gas-phase dissociation SiMe3(SH) → SiMe2(SH) + CH3; r2SCAN-D4//ωB97X-D3(BJ) (remark: not checked against measurements); dissociation energy at 0 K 3.54 eV
atomic Si adsorbed on Si-terminated MnP-type RhSi(011) (axes b < a < c); rev-vdW-DF2; net atoms-in-molecules (AIM) charge of the adsorbate 0.33 e; change in work function due to adsorption of one adsorbate per 1.58 nm² -0.03 eV; upper end of the adsorbate's harmonic vibrational spectrum 279 cm-1
complexation of aqueous [Ge(OH)4] by C2H6O2 to form [Ge(C2H5O2)(OH)3] with loss of H2O, ligand, in any protonation state: ethylene glycol; LC-ωPBE-D3(BJ)/SMD//B3LYP-D4 with no outer waters (remark: not checked against measurements, and ωB97M-V/SMD's mean absolute error on binding constants is 8.1 log units); log_10 K (25 °C) -1.9
gas-phase reaction Al(nPr)Cl2 → AlCl2 + nPr; PBE0-D3(BJ); initial-state Al-C bond length for the ligand that is lost 1.940 Å; summed Wiberg-Mayer bond order to the departing ligand 0.82; k_rel (relaxed force constant) of the bond undergoing dissociation 234 N/m; atoms-in-molecules (AIM) charge on the leaving ligand in the reactant -0.68 e; unrelaxed electronic dissociation energy 362 kJ/mol